Computed values

## MgCd3S2Se2(010) surface in Cm, 6.3 Å thick layer
PET-OMat-S (machine-learned potential) results
γ_surf: 0.4 J/m^2

## AgCd in Pm-3m, (110) surface, 9.4 Å film
r2SCAN+D3(BJ) results
remark: doubtful: it includes the strain energy of another functional's geometry
γ_surf: 1.1 J/m^2

## LiBO2(010) surface in P21/c, 4.4 Å thick layer
r²SCAN results
remark: doubtful: the cell's symmetry or starting geometry may have kept it from a lower structure
γ_surf: 1.1 J/m^2

## B2AlN3(100) surface in I-4m2, 6.8 Å thick layer
GGA-PBE results
γ_surf: 2.0 J/m^2

## GaAlNP(11-20) surface in P3m1, 3.5 Å thick layer
DFT-LDA results
remark: doubtful: it includes the strain energy of another functional's geometry
γ_surf: 0.5 J/m^2

## rhombohedral Ni3S2(0001) surface, 9.3 Å thick layer
GGA-PBEsol results
γ_surf: 1.6 J/m^2

## TaVO5(010) surface in P21/m, 7.4 Å thick layer
PET-OMAD-S (machine-learned potential) results
γ_surf: 0.6 J/m^2

## ScTaGe4(110) surface in F222, 6.6 Å thick layer
MACE-MPA-0 (machine-learned potential) results
γ_surf: 1.3 J/m^2

## WMoSi4 in C2/m, (100) surface, 7.8 Å film
PET-MAD-S 1.6 (machine-learned potential) results
γ_surf: 2.1 J/m^2

## GeSiCSn(11-20) surface in R3m, 5.6 Å thick layer
GGA-PBE results
remark: doubtful: it includes the strain energy of another functional's geometry
γ_surf: 1.1 J/m^2

## CdZnO2(110) surface in P4/mmm, 6.8 Å thick layer
PW91 results
γ_surf: 0.6 J/m^2

## CoAl(11-20) surface in P-6m2, 4.1 Å thick layer
MACE-MPA-0 (machine-learned potential) results
γ_surf: 2.0 J/m^2

## anti-K2NiF4-type Ca4Bi2O(100) surface, 7.0 Å thick layer
r²SCAN results
remark: doubtful: it includes the strain energy of another functional's geometry
γ_surf: 1.0 J/m^2

## Nb4V2C3N3(100) surface in C2/m, 4.6 Å thick layer
GGA-PBEsol results
γ_surf: 2.8 J/m^2

## Y2Sc2InN5 in I4mm, (110) surface, 4.7 Å film
GGA-PBEsol results
γ_surf: 1.0 J/m^2

## fluorite-type CoSi2(110) surface in Fm-3m, 3.8 Å thick layer
GGA-PBEsol results
γ_surf: 1.9 J/m^2

## GeSn2N4 in P21/m, (010) surface, 8.3 Å film
GGA-PBEsol results
γ_surf: 1.7 J/m^2

## LiAg3(0001) surface in P63/mmc, 11.7 Å thick layer
GGA-PBEsol results
γ_surf: 0.9 J/m^2

## GeSiO4(001) surface in P21, 21.1 Å thick layer
GGA-PBEsol results
γ_surf: 1.6 J/m^2

## Bi2O2Te(100) surface in I4/mmm, 3.9 Å thick layer
DFT-LDA results
γ_surf: 0.5 J/m^2

## CoPt(001) surface in P2/m, 6.5 Å thick layer
r²SCAN results
remark: doubtful: it includes the strain energy of another functional's geometry
γ_surf: 1.8 J/m^2

## KAuS(100) surface in Cmcm, 6.3 Å thick layer
PET-OMAD-S (machine-learned potential) results
γ_surf: 0.2 J/m^2

## chalcopyrite CdGeAs2(110) surface in I-42d, 6.4 Å thick layer
GGA-PBE results
γ_surf: 0.5 J/m^2

## fcc Al(001) surface, 10.0 Å thick layer
PET-OMat-S (machine-learned potential) results
γ_surf: 0.9 J/m^2
expt.: Al (Fm-3m): mean surface energy 1.08 J/m² (solid at melting point)